Calculated properties

Pu2O2ICl in P4mm by PBEsol (remark: doubtful: the cell and its end members may not have kept one structure) -> excess enthalpy over a mechanical mixture of P4/nmm PuOCl and P4/nmm PuOI 21.44 meV per atom